First-principles data

At the B2GP-PLYP-D3(BJ)//ωB97X-D3(BJ) level, the dissociative attachment process e + TeOCl → O⁻ + TeCl in the gas phase (remark: not checked against measurements) shows a reaction threshold energy from thermochemistry at 0 K of 2.17 eV.
According to B3LYP-D4/C-PCM, the intermediate in the aqueous oxidation of the Si-As bond of Si(OH)3-AsH2 (a cluster model of arsenic-doped silicon) by HO2⁻ (3 further explicit waters, etchant at 1 mol/L, multistep oxidation; at this point: adduct) has a silicon–arsenic separation along the bond to the leaving group of 2.416 Å.
According to r2SCAN+rVV10, a single Ru adatom on Au_1ML/Ru(0001) (pseudomorphic) (remark: not checked against measurements; the added element's arrangement is assumed) has a lowest hopping diffusion barrier of 0.043 eV.
According to HSE06 hybrid DFT, amorphous Ga-Zn-O (Ga:Zn = 1:1) containing one interstitial O2 molecule (void-adjacent site where it sits as triplet O2 in charge state 0, neither O bonded to a metal, E_F at the CBM, relative to O2 gas) (remark: a learned potential made the glass; not checked against measurements, and a related check on crystals missed; without dispersion; one site in one model) has an E^f (q = 0) of 1.16 eV, an E^f (q = -1) of 0.31 eV and an E^f (q = -2) of -0.38 eV.
At the B3LYP-D4/C-PCM with no outer waters level, aqueous [BF4]⁻ (tetrahedral, singlet) shows a maximum harmonic vibrational wavenumber of 1018 cm^-1.
At the HSE06+D3(BJ)//r2SCAN+rVV10 level, Rh_2 cluster on monolayer WS2 (lowest-energy structure found, unreacted with the surface) (remark: the same calculation in r2SCAN+rVV10 missed its lab check) shows a binding energy per atom relative to isolated adatoms (positive = bound) of 0.25 eV, a binding energy of one atom to the rest of the adsorbed cluster, relative to an isolated adatom (positive if bound) of 0.51 eV and an E_b/n relative to isolated gas-phase atoms (positive = bound) of 2.72 eV.
At the ωB97M-V//ωB97X-D3(BJ) level, the dissociation of gaseous IrF2Cl⁺ into IrFCl and F⁺ (remark: not checked against measurements; a ground state's spin is unsure) shows an E_diss at 0 K of 10.19 eV.
According to HSE06 on r2SCAN geometries, an In atom (bonded to 6 O; 3.87 Å from the defect) at an O vacancy (charge 0; the missing O was bonded to 1 In, 1 Ga and 1 Zn; nearest metals In at 1.1 Å, Zn at 1.8 Å, Ga at 2.9 Å, Zn at 3.1 Å and Zn at 3.3 Å) in a-In–Ga–Zn–O with cation ratio In:Ga:Zn = 1:1:4 (remark: such values missed their lab check, which had only other elements; a learned potential made the glass) has a ¹¹⁵In NMR quadrupolar coupling parameter C_Q of 143 MHz.
At the PBE0-D3(BJ) level, the gas-phase reaction PH2(NHMe) → PH2 + NHMe shows a d_reactant(P-N), leaving ligand of 1.695 Å, a Wiberg-Mayer bond order to the leaving group (total) of 0.98, a relaxed force constant of the breaking bond of 368 N/m, a total Bader charge of the departing ligand in the reactant complex of -0.68 e and an unrelaxed electronic dissociation energy of 318 kJ mol⁻¹.
At the LAK on r2SCAN geometries level, an O atom (bonded to 1 In, 1 Ga and 2 Zn; 3.20 Å from the defect) at an O vacancy holding one H (charge +1; as H on metal; the missing O was bonded to 3 In and 1 Zn; nearest metals In at 2.0 Å, In at 2.2 Å, Zn at 2.3 Å, In at 2.4 Å and Zn at 3.2 Å) in amorphous In-Ga-Zn oxide (In:Ga:Zn = 4:1:1) (remark: such values missed their lab check; a learned potential made the glass) shows a NQCC C_Q for ¹⁷O of 2.10 MHz.
According to CCSD(T)//PBE0-D3(BJ), the gas-phase reaction BiMe2(hmds) → BiMe2 + hmds (hmds: bis(trimethylsilyl)amido) (remark: not checked against measurements) has an enthalpy of bond dissociation at 298 K of 261.8 kJ mol⁻¹.
According to r2SCAN+rVV10//rev-vdW-DF2, the reaction HMe-amd* → Me-amd* + H* on Ni(111) (HMe-amd: N,N'-dimethylacetamidine, Me-amd: N,N'-dimethylacetamidinate) (remark: not checked against measurements) has a reaction energy with each species adsorbed separately of -0.46 eV.
According to scalar-relativistic CCSD(T), a free pair of neutral aluminum and arsenic atoms (energies in the center-of-mass system, collision at zero impact parameter, lowest state found) (remark: not checked against measurements) has a minimum internuclear distance at a collision energy of 1000 eV of 0.4743 Å and a minimum internuclear distance at a collision energy of 3000 eV of 0.3141 Å.
According to ωB97M-V/SMD//B3LYP-D4, Si–N bond cleavage by H3PO4 together with H3O⁺ in the silicon nitride cluster model Si(NH2)2(OH)-NHSiH3 in aqueous solution (reactants plus 3 explicit H2O, preformed etchant complex conc. 1 M, associative mechanism) (remark: this method missed its lab check; probably overstates the barrier, as another protonated group would leave first; ωB97M-V's Si-N barriers are far below those from measured etch rates) has a gas-phase electronic contribution to ΔG‡ at 25 °C of 132.4 kJ mol⁻¹, a continuum solvation component of the Gibbs free energy barrier at 25 °C of -83.7 kJ mol⁻¹, a zero-point correction to the Gibbs free energy barrier at 25 °C of -1.4 kJ mol⁻¹, a thermal enthalpy component of the free energy barrier at 25 °C of -4.5 kJ mol⁻¹ and an entropy term (-TΔS) of the free energy barrier at 25 °C of 8.6 kJ mol⁻¹.
At the CCSD(T)//ωB97X-D3(BJ) level, the CClI⁻ + Br dissociation channel of electron attachment to an isolated CClBrI molecule (remark: not checked against measurements) shows a reaction threshold energy from thermochemistry at 0 K of 0.34 eV.
According to r2SCAN meta-GGA, Zn at the Σ11 (113)[1-10] symmetric tilt grain boundary in fcc Ir (1.17 solute atoms per nm²) (remark: this method missed its lab check) has a lowest segregation energy E_seg,min with respect to the most stable solute site in bulk Ir (negative if bound) of -0.25 eV.
According to rev-vdW-DF2, CH3CHCH2* → CH3CHCH* + H* on Mo(111) has a transition-state C–H bond length for the bond being broken of 1.66 Å, a ν_imag of the transition state (magnitude, slab frozen) of 1063 cm^-1, a net adsorbate charge at the transition state from Bader analysis of -0.92 e and a zero-point energy correction to the forward activation energy of -0.16 eV.
According to r2SCAN ΔSCF on r2SCAN+rVV10 geometries, a Cl atom (in Cl2Ta; bonded to Ta) of the adsorbed product of the step O-H* + (O)2TaCl3* → (O)3TaCl2* + HCl (earlier: TaCl5 binds at O-H and loses Cl as HCl, then the grafted group loses Cl as HCl to another O-H) on amorphous SiO2 with a surface OH density of 4.1 nm⁻² (surface coverage 0.69 nm⁻²) (remark: not checked against measurements; one small patch, and a learned potential made the glass; the surface is metastable, as it has a lower form; the product may have lower forms) has a ΔE_B(Cl 2p3/2) vs. the mean for inequivalent Ta-bound Cl in TaCl5(g) of -0.21 eV, an initial-state part of the Cl 2p3/2 shift (relative to Cl bonded to Ta in gaseous TaCl5, the mean over its unlike such atoms) of 0.21 eV and a final-state (screening) part of the Cl 2p3/2 shift (relative to Cl bonded to Ta in gaseous TaCl5, the mean over its unlike such atoms) of -0.42 eV.
At the r2SCAN + SOC + Boltzmann transport with a constant mean free path level, intermetallic SrPdIn (Pnma, orthorhombic) (relaxed using the r2SCAN functional, b the shortest axis and c the longest) (remark: the same calculation in r2SCAN missed its lab check; so anisotropic that a polycrystal's value can lie far from the mean) shows an ordinary low-field Hall coefficient R_H for B ∥ a at 295 K (negative for electrons) of 3.20 ×10⁻¹⁰ m³/C, an ordinary Hall coefficient R_0 at 295 K in a weak field parallel to b (negative for electron-like carriers) of -4.43 ×10⁻¹⁰ m³/C, a 295 K low-field ordinary Hall coefficient (B along c, electrons negative, holes positive) of 3.12 ×10⁻¹⁰ m³/C and an orientation-averaged normal Hall coefficient at 295 K (low field, negative for n-type conduction) of 0.630 ×10⁻¹⁰ m³/C.
At the r2SCAN+rVV10//rev-vdW-DF2 level, Cl loss from TiCl4* to give TiCl3* and Cl* on the Si-terminated (210) facet of TiSi (axis convention b < c < a) (remark: the same calculation in rev-vdW-DF2 missed its lab check) shows an E_a from the adsorbed reactant of 0.28 eV and a transition-state energy referenced to the vapor-phase reactant of -2.17 eV.
According to scalar-relativistic PBE0, a free pair of neutral oxygen and neon atoms (lowest electronic state found, unrestricted calculation) (remark: unlike r2SCAN's) has a N_α − N_β at R = 0.45 Å of 2 and a N_α − N_β at R = 0.6 Å of 2.
According to CCSD(T)//ωB97X-D3(BJ), the gas-phase ion-pair formation e⁻ + NMe3 → CH2NMe2⁺ + H⁻ + e⁻ (parent molecule: trimethylamine) (remark: not checked against measurements) has a reaction threshold energy from thermochemistry at 0 K of 8.66 eV.
At the HSE06 hybrid DFT level, an interstitial O2 molecule in amorphous In-Ga-Zn oxide (In:Ga:Zn = 1:2:1) (mean over sites beside voids, Fermi level at the conduction band minimum, against O2 gas) (remark: a learned potential made the glass; not checked against measurements, and a related check on crystals missed; without dispersion) shows an E^f (q = 0) of 0.92 eV, an E^f (q = -1) of 0.10 eV and an E^f (q = -2) of -0.41 eV.
At the transition-state theory on optB88-vdW//r2SCAN+rVV10 level, the reaction Ru(tmm)(CO)3 → Ru(tmm)(CO)2* + CO* (Ru(tmm)(CO)3 = tricarbonyl(trimethylenemethane)ruthenium) at a full inhibitor layer of acetylacetone (enol) (bound by Hacac → C5H7O2* + ½ H2; 2.7 per nm²) on clean Cu(111) surface (1.48 nm² supercell, gas pressure 10 Pa) (remark: not checked against measurements; from a constrained structure, not a true saddle; the inhibitors move aside, over an unknown barrier; the product can fall back, so it assumes a further step that takes 1 s; the top may be a constrained point on the way into the layer; with estimated vibrations) shows a log₁₀ of the net reaction rate per surface site (s⁻¹) at 150 °C, side reactions ignored of -8.6, a log₁₀ of the net reaction rate per surface site (s⁻¹) at 250 °C, side reactions ignored of -9.4 and a log₁₀ of the net reaction rate per surface site (s⁻¹) at 350 °C, side reactions ignored of -9.9.